Calculated properties

LDA predicts that CO2 (Pnma) (0.5 GPa) has a harmonic mean of the directional hole effective masses of 3.932 m₀. r2SCAN gives ordered LiTaSe0.5Te1.5 (P3m1) a harmonic mean of the directional hole effective masses of 0.732 m₀. r2SCAN+rVV10 predicts that beta-SnSe (+2% [001] uniaxial strain, lateral dimensions fixed) has a harmonic mean of the directional hole effective masses of 0.109 m₀, an energy relative to the unstrained structure of 2.530 meV atom⁻¹ and a longitudinal stress in uniaxial tension (+) or compression (−) of 1.554 GPa. Experimentally, unstrained SnSe (orthorhombic, Pnma) has a hole mass of 0.15 m_e (density-of-states). HLE16 predicts that CaCd2S3 (C2/m) (in the unit cell of CaMg2S3) has a harmonic mean of the directional hole effective masses of 0.626 m₀. rVV10 predicts that C5H12O4 (I-4) (2 GPa) has a harmonic mean of the directional hole effective masses of 2.448 m₀. r2SCAN gives Lu8O8H7F (R3m) (10 GPa) a harmonic mean of the directional hole effective masses of 1.243 m₀. MGGAC gives BiAsSe3 (R3m) a harmonic mean of the directional hole effective masses of 0.805 m₀. SCAN predicts that Li2CuCl3 (I4/mmm) has a harmonic mean of the directional hole effective masses of 0.956 m₀.